Simulation summary

At the HSE06 level, K2Au2ZrTe4 (C222) shows an onset of strong absorption (10 per μm) of 2.145 eV, a reflectance at 589 nm of 31.58 %, a refractive index at 589 nm of 3.515, an extinction coefficient at 589 nm of 0.406, a refractive index at 193 nm of 2.009 and an extinction coefficient at 193 nm of 1.331.

According to TASK, chalcopyrite magnesium silicon arsenide (I-42d) (under +0.75% shear between [100] and [001]) has an onset of strong absorption (10 per μm) of 3.337 eV, a reflectance at 589 nm of 23.71 %, a refractive index at 589 nm of 2.898, an extinction coefficient at 589 nm of 0.000, a refractive index at 193 nm of 1.894 and an extinction coefficient at 193 nm of 2.459.

At the r2SCAN level, tetragonal Mg7MnO8 (P4/mmm) (ε_[110] = +0.5%, uniaxial) shows an onset of strong absorption (10 per μm) of 5.672 eV, a reflectance at 589 nm of 7.882 %, a refractive index at 589 nm of 1.781, an extinction coefficient at 589 nm of 0.000, a refractive index at 193 nm of 2.067 and an extinction coefficient at 193 nm of 0.298.

At the rev-vdW-DF2 level, trigonal Hf2ZrS5Se (P3m1) shows an onset of strong absorption (10 per μm) of 1.634 eV, a reflectance at 589 nm of 43.95 %, a refractive index at 589 nm of 4.086, an extinction coefficient at 589 nm of 1.815, a refractive index at 193 nm of 2.117 and an extinction coefficient at 193 nm of 2.060.

At the PBEsol level, trigonal SrPbMgH6 (P3m1) (under +2.4% shear between [0001] and [1-100]) shows an onset of strong absorption (10 per μm) of 2.597 eV, a reflectance at 589 nm of 31.77 %, a refractive index at 589 nm of 3.580, an extinction coefficient at 589 nm of 0.103, a refractive index at 193 nm of 1.466 and an extinction coefficient at 193 nm of 1.781.

At the HSE06 level, orthorhombic ordered Hg0.75Mg0.25S0.5Se0.5 (Cmm2) shows an onset of strong absorption (10 per μm) of 2.445 eV, a reflectance at 589 nm of 22.85 %, a refractive index at 589 nm of 2.797, an extinction coefficient at 589 nm of 0.290, a refractive index at 193 nm of 2.248 and an extinction coefficient at 193 nm of 1.338.

At the mBJ level, monoclinic SrMgO4 (C2) shows an onset of strong absorption (10 per μm) of 6.069 eV, a reflectance at 589 nm of 5.781 %, a refractive index at 589 nm of 1.633, an extinction coefficient at 589 nm of 0.000, a refractive index at 193 nm of 1.874 and an extinction coefficient at 193 nm of 0.202.

According to r2SCAN, cubic ordered Cs0.25Li0.75TaS3 (Im-3) has an onset of strong absorption (10 per μm) of 0.518 eV, a reflectance at 589 nm of 42.95 %, a refractive index at 589 nm of 3.573, an extinction coefficient at 589 nm of 2.034, a refractive index at 193 nm of 1.684 and an extinction coefficient at 193 nm of 0.787.

At the revTPSS level, AgCuBi2O2S2 (P-4m2) shows an onset of strong absorption (10 per μm) of 1.732 eV, a reflectance at 589 nm of 37.16 %, a refractive index at 589 nm of 3.829, an extinction coefficient at 589 nm of 1.025, a refractive index at 193 nm of 2.102 and an extinction coefficient at 193 nm of 2.293.

At the PBEsol level, tetragonal Tl2ZnF4 (I4/mmm) ((001) in-plane biaxial strain of -2%) shows an onset of strong absorption (10 per μm) of 3.637 eV, a reflectance at 589 nm of 12.69 %, a refractive index at 589 nm of 2.107, an extinction coefficient at 589 nm of 0.000, a refractive index at 193 nm of 2.022 and an extinction coefficient at 193 nm of 1.076.

Experimentally, ZnSiO3 (amorphous) has a refractive index of 1.65 (at 589 nm). At the PBE0 level, orthorhombic zinc metasilicate (Cmcm) shows an onset of strong absorption (10 per μm) of 6.906 eV, a reflectance at 589 nm of 8.537 %, a refractive index at 589 nm of 1.826, an extinction coefficient at 589 nm of 0.000, a refractive index at 193 nm of 2.086 and an extinction coefficient at 193 nm of 0.081.

At the HSE06 level, SrCu2GeO4 (P3221) shows an onset of strong absorption (10 per μm) of 3.512 eV, a reflectance at 589 nm of 14.12 %, a refractive index at 589 nm of 2.204, an extinction coefficient at 589 nm of 0.020, a refractive index at 193 nm of 1.944 and an extinction coefficient at 193 nm of 0.696.

According to DD-r2SCANH, monoclinic TeSe3O8 (Pm) (ε_[010] = +2%, uniaxial) has an onset of strong absorption (10 per μm) of 5.937 eV, a reflectance at 589 nm of 11.09 %, a refractive index at 589 nm of 1.998, an extinction coefficient at 589 nm of 0.000, a refractive index at 193 nm of 3.087 and an extinction coefficient at 193 nm of 0.676.

According to HSEsol, cubic Pb3ZnTe4 (P-43m) has an onset of strong absorption (10 per μm) of 1.899 eV, a reflectance at 589 nm of 38.38 %, a refractive index at 589 nm of 3.927, an extinction coefficient at 589 nm of 1.103, a refractive index at 193 nm of 0.867 and an extinction coefficient at 193 nm of 1.711.

According to r2SCAN, rhombohedral Y6WO12 (R-3) has an onset of strong absorption (10 per μm) of 4.022 eV, a reflectance at 589 nm of 13.51 %, a refractive index at 589 nm of 2.163, an extinction coefficient at 589 nm of 0.000, a refractive index at 193 nm of 2.446 and an extinction coefficient at 193 nm of 0.431.

According to DSH, rhombohedral Na2LiAg3C6 (R32) has an onset of strong absorption (10 per μm) of 5.253 eV, a reflectance at 589 nm of 8.358 %, a refractive index at 589 nm of 1.813, an extinction coefficient at 589 nm of 0.000, a refractive index at 193 nm of 2.036 and an extinction coefficient at 193 nm of 0.814.

According to HSE06, PdGeS3 (C2/m) has an onset of strong absorption (10 per μm) of 2.922 eV, a reflectance at 589 nm of 24.55 %, a refractive index at 589 nm of 2.964, an extinction coefficient at 589 nm of 0.000, a refractive index at 193 nm of 2.361 and an extinction coefficient at 193 nm of 1.371.

At the r2SCAN level, cubic TiRuFeGe (F-43m) shows an onset of strong absorption (10 per μm) of 1.242 eV, a reflectance at 589 nm of 56.44 %, an extinction coefficient at 589 nm of 2.320 and a refractive index at 193 nm of 1.466.

According to PBE0, monoclinic TiZr2S5Se (Cm) ((001) in-plane biaxial strain of -1.5%) has an onset of strong absorption (10 per μm) of 2.512 eV, a reflectance at 589 nm of 31.23 %, a refractive index at 589 nm of 3.533, an extinction coefficient at 589 nm of 0.045, a refractive index at 193 nm of 2.437 and an extinction coefficient at 193 nm of 1.536.

At the LC-ωPBE level, orthorhombic ordered Ga0.5Al0.5Sb0.5As0.5 (Pmm2) shows an onset of strong absorption (10 per μm) of 5.760 eV, a reflectance at 589 nm of 18.06 %, a refractive index at 589 nm of 2.478, an extinction coefficient at 589 nm of 0.000, a refractive index at 193 nm of 3.650 and an extinction coefficient at 193 nm of 0.387.

According to r2SCAN, Zn3Al2S5Se (R3) (+3% biaxial strain in the (0001) plane) has an onset of strong absorption (10 per μm) of 3.922 eV, a reflectance at 589 nm of 17.29 %, a refractive index at 589 nm of 2.423, an extinction coefficient at 589 nm of 0.000, a refractive index at 193 nm of 2.409 and an extinction coefficient at 193 nm of 1.593.

At the r2SCAN+D3(BJ) level, AuS2TaO7 (Cmcm) shows an onset of strong absorption (10 per μm) of 3.948 eV, a reflectance at 589 nm of 14.21 %, a refractive index at 589 nm of 2.210, an extinction coefficient at 589 nm of 0.017, a refractive index at 193 nm of 1.744 and an extinction coefficient at 193 nm of 1.291.

According to PBEsol, monoclinic Be3ZnS3Te (Pm) has an onset of strong absorption (10 per μm) of 3.532 eV, a reflectance at 589 nm of 22.86 %, a refractive index at 589 nm of 2.831, an extinction coefficient at 589 nm of 0.047, a refractive index at 193 nm of 2.601 and an extinction coefficient at 193 nm of 2.621.

At the r2SCAN level, tetragonal ordered CdS0.25Se0.25Te0.5 (I-42m) shows an onset of strong absorption (10 per μm) of 2.707 eV, a reflectance at 589 nm of 22.83 %, a refractive index at 589 nm of 2.803, an extinction coefficient at 589 nm of 0.258, a refractive index at 193 nm of 1.929 and an extinction coefficient at 193 nm of 1.853.